{"compound": "HgZnCdSe₃", "space_group": "Cc", "system": "uniaxially strained by +2% along [010], zero transverse strain", "method": "PET-OMat-S (machine-learned potential)", "lowest optical phonon frequency at Γ (imaginary shown as negative) [cm-1]": 28.66}
{"compound": "Zr₂AuZn", "space_group": "Pmm2", "method": "GGA-PBEsol", "lowest optical phonon frequency at Γ (imaginary shown as negative) [cm-1]": 61.89, "λ": 0.570, "electron mean free path λ (300 K) [nm]": 2.927}
{"compound": "VMnSi2", "space_group": "F-43m", "method": "MACE-MPA-0 (machine-learned potential)", "lowest optical phonon frequency at Γ (imaginary shown as negative) [cm-1]": 61.62}
{"compound": "Fe₅S₄", "space_group": "I4/m", "method": "GGA-PBEsol", "lowest optical phonon frequency at Γ (imaginary shown as negative) [cm-1]": 162.8}
{"compound": "TlGaCl₂F₄", "space_group": "C2/m", "method": "r²SCAN+D3(BJ)-ATM", "lowest optical phonon frequency at Γ (imaginary shown as negative) [cm-1]": 82.03, "mean high-frequency relative permittivity": 3.229, "mean long-wavelength refractive index": 1.797}
{"compound": "Tl₃InP₂Bi₂", "space_group": "C2", "method": "GGA-PBEsol", "remark": "doubtful: differences from other cells or methods may come from unequal k-meshes, smearings or other settings", "lowest optical phonon frequency at Γ (imaginary shown as negative) [cm-1]": 13.50}
{"compound": "Rb₂AuAgSe₂", "space_group": "C2/m", "method": "GGA-PBEsol", "lowest optical phonon frequency at Γ (imaginary shown as negative) [cm-1]": 19.40, "mean high-frequency relative permittivity": 4.862, "mean long-wavelength refractive index": 2.205}
{"compound": "YNbO₄ (yttrium niobate)", "space_group": "I4₁/amd", "system": "under +4.5% shear between [100] and [001]", "method": "r²SCAN", "lowest optical phonon frequency at Γ (imaginary shown as negative) [cm-1]": 85.70, "mean high-frequency relative permittivity": 3.770, "mean long-wavelength refractive index": 1.942}
{"compound": "ordered Ge₀.₅Si₀.₅C", "space_group": "P6̄m2", "method": "r²SCAN+D3(BJ)", "lowest optical phonon frequency at Γ (imaginary shown as negative) [cm-1]": 38.92}
{"compound": "TiMoGe₂Si₂", "space_group": "Amm2", "system": "uniaxially strained by +2% along [001], zero transverse strain", "method": "GGA-PBEsol", "lowest optical phonon frequency at Γ (imaginary shown as negative) [cm-1]": 133.7}
{"compound": "LaBiRuAlO₆", "space_group": "R3", "system": "under 3 GPa pressure", "method": "SevenNet-0 (machine-learned potential)", "lowest optical phonon frequency at Γ (imaginary shown as negative) [cm-1]": 96.40}
{"compound": "Cu4Sn", "space_group": "I4/m", "system": "-1.6% biaxial strain in the (001) plane", "method": "PET-MAD-S 1.6 (machine-learned potential)", "lowest optical phonon frequency at Γ (imaginary shown as negative) [cm-1]": 103.2}
{"compound": "Ga2AlB2P5", "space_group": "Cm", "method": "MACE-MPA-0 (machine-learned potential)", "lowest optical phonon frequency at Γ (imaginary shown as negative) [cm-1]": 83.13}
{"compound": "ZnSc₂In", "space_group": "Pmmm", "method": "HSE", "lowest optical phonon frequency at Γ (imaginary shown as negative) [cm-1]": 114.7}
{"compound": "PtMn₃B₂", "space_group": "Fmm2", "method": "r²SCAN", "lowest optical phonon frequency at Γ (imaginary shown as negative) [cm-1]": -164.8}
{"compound": "ZnLa₃O", "space_group": "Pm3̄m", "system": "with the lattice vectors of MgLa₃O", "method": "GGA-PBEsol", "lowest optical phonon frequency at Γ (imaginary shown as negative) [cm-1]": 61.87}
{"compound": "Ta6C5", "space_group": "C2/m", "method": "SevenNet-l3i5 (machine-learned potential)", "lowest optical phonon frequency at Γ (imaginary shown as negative) [cm-1]": 88.69}
{"compound": "HfTi₂Sn", "space_group": "Pmmm", "method": "GAM", "lowest optical phonon frequency at Γ (imaginary shown as negative) [cm-1]": 114.8}
{"compound": "ordered CuIn₀.₅Ga₀.₅", "space_group": "P4/mmm", "method": "r²SCAN", "lowest optical phonon frequency at Γ (imaginary shown as negative) [cm-1]": 80.27}
{"compound": "Cu2CdGeTe4", "space_group": "I-42m", "system": "+0.8% uniaxial strain along [001]", "method": "GGA-PBEsol", "lowest optical phonon frequency at Γ (imaginary shown as negative) [cm-1]": 41.91}
{"compound": "K₂CdZrO₄", "space_group": "I4̄", "method": "r²SCAN", "lowest optical phonon frequency at Γ (imaginary shown as negative) [cm-1]": 81.70}
{"compound": "Zr₄PdAg", "space_group": "I422", "method": "EAM (force field)", "lowest optical phonon frequency at Γ (imaginary shown as negative) [cm-1]": 55.65}
{"compound": "NaLi₂BrI₂", "space_group": "I4/mmm", "system": "under 4 GPa pressure", "method": "r²SCAN", "lowest optical phonon frequency at Γ (imaginary shown as negative) [cm-1]": 51.07, "mean high-frequency relative permittivity": 3.695, "mean long-wavelength refractive index": 1.922, "ne − no": -0.023}
{"compound": "VPd₂Au", "space_group": "P4/mmm", "system": "-1.5% [100] uniaxial strain", "method": "HSE", "lowest optical phonon frequency at Γ (imaginary shown as negative) [cm-1]": 70.81}